gas-phase dissociative electron attachment e⁻ + TaMe4 → TaMe3⁻ + CH3; ωB97M-V//ωB97X-D3(BJ) (remark: not checked against measurements; a structure keeps a stray imaginary mode; a ground state's spin is unsure); E$_{th}$ (thermochemical, 0 K) 2.84 eV
the aqueous conversion of [Hf(C6H5O7)(OH)3]²⁻ (distorted octahedral, singlet, ligand bound by 1 alcohol OH and 2 carboxyl O, protonated at coordinated alcohol O) to [Hf(C6H5O7)(OH)3]²⁻ (octahedral, singlet, ligand bound by 1 alcohol O and 2 carboxyl O, protonated at carboxyl O), ligand, in any protonation state: citrate; PBE0-D3(BJ)/SMD//B3LYP-D4 with no outer waters (remark: not checked against measurements); standard Gibbs energy change at 25 °C -0.9 kJ mol⁻¹
decomposition of adsorbed Co(CH$_2$CHCH$_2$)(CO) to adsorbed Co(CH$_2$CHCH$_2$) and adsorbed CO on the Co(0001) surface; rev-vdW-DF2 (remark: this method missed its lab check); E$_{TS}$ − E$_{IS}$, with the adsorbed reactant as initial state 0.13 eV
MoSi$_2$ (moly disilicide) (I4/mmm), unsupported 0.68-nm-thick nanosheet with (110) faces, made, 3 layers of atoms, upper face decorated with ordered hydrogen adatoms at an areal density of 5.6 nm⁻²; r²SCAN; DOS at E$_F$ per conductor atom 0.308 states/(eV atom)
gas-phase dissociative electron attachment e⁻ + GeH3(iPr) → GeH2(iPr)⁻ + H; PBE0-D3(BJ)//ωB97X-D3(BJ) (remark: not checked against measurements); E$_{th}$ (thermochemical, 0 K) 2.02 eV
organosilicate glass (SiCOH) with one methyl group to each Si (modelled as Si22C22O33H66), one Xe atom; transition-state theory on PBE0-D3(BJ) on r²SCAN+rVV10 geometries (remark: not checked against measurements; the glass is a bond-switching model; uncertain by an order of magnitude or more; a real film may be far more permeable; in some cells what the saddle joins is unconfirmed, or the barrier is only a lower bound for its path, or one of the path's saddles is unconfirmed, so the barrier may be too low, or a lower path may be missing, or the top is approximate, as no saddle converged); 5-cell median of log₁₀ permeability at 25 °C in the dilute limit, with permeability in mol·m/(m²·s·Pa) -21.4; 5-cell median of log₁₀ permeability at 200 °C in the dilute limit, with permeability in mol·m/(m²·s·Pa) -18.7; 5-cell median of log₁₀ permeability at 400 °C in the dilute limit, with permeability in mol·m/(m²·s·Pa) -17.2
reaction Al(C2H5)2(Cp)* → Al(C2H5)(Cp)* + C2H5* on Al/Ni-terminated NiAl(110); rev-vdW-DF2 (remark: this method puts whole depositions too far uphill); reaction energy at infinite separation of the adsorbed species 0.14 eV
Al atom occupying an Zr site in amorphous Zr$_{41}$Si$_{11}$N$_{48}$, averaged over the different sites; PBEsol on r²SCAN geometries (remark: not checked against measurements; a learned potential made the glass; sites were chosen for an easy hop of the host's atom); binding energy to a neighboring Zr vacancy (positive = attractive) -0.34 eV; barrier to jump into a neighbouring Zr vacancy 1.18 eV; vacancy-assisted diffusion activation energy measured from the Zr self-diffusion value (difference of migration barriers, less the binding to the vacancy) -0.52 eV
wurtzite AlN with Li on 2.08% of the cation sites and Ti on 4.17% of the cation sites, stress-free, one quasi-random Al45Ti2LiN48 cell; r²SCAN+rVV10 (remark: this method missed its lab check); electromechanical coupling factor kt² 8.0 %
beta-trisilicon tetranitride, $\mathrm{P_{Si}}$-$\mathrm{P_{Si}}$, charge -2, C1 symmetry, local vibrational mode: the 2nd highest of 4 found about its light atoms, mostly of atoms other than the defect's P, in a phonon gap; r²SCAN (remark: its lab check passed, but had no case like this; further local modes may be missing); harmonic wavenumber ν̃ 820 cm^-1
OH-terminated amorphous SiO$_2$ (4.1 OH nm⁻²), reaction [C8H11O2Si]* + Mo(CO)6 → [C8H11O2Si]Mo(CO)5* + CO at a full inhibitor layer of trimethoxy(phenyl)silane (bound by SiPh(OMe)3 + H* → SiC8H11O2* + CH4O; 2.1 per nm²), less one molecule per cell,, lateral cell area: 1.45 nm²; r²SCAN+rVV10 (remark: one patch of a glass that a learned potential made; the reference layer relaxed to a lower form; the slab has a lower form); Mo–O distance of the forming or breaking bond in the activated complex 2.79 Å; Mo–C distance of the forming or breaking bond in the activated complex 2.84 Å
amorphous mixed oxide of indium, gallium and zinc in the atomic proportions 3:1:2, O atom (bonded to 2 In and 1 Zn; to 3 In without the defect; 3.88 Å from the defect) at an O vacancy holding two H (charge +2; as one H on metal and a hydroxyl; the missing O was bonded to 1 In, 1 Ga and 2 Zn; nearest metals Zn at 1.7 Å, Ga at 2.0 Å, Zn at 2.1 Å, In at 3.0 Å and Ga at 3.4 Å); r²SCAN (remark: not checked against measurements; a learned potential made the glass; includes a lasting rearrangement of the glass; without the cell's charged background, about 0.2 eV higher per unit of positive charge; with the core hole its sign may differ); O 1s BE shift (initial state only) vs. mean O BE of the defect-free film -0.28 eV; O 1s BE shift (initial state only, same atom, defective minus pristine) 0.20 eV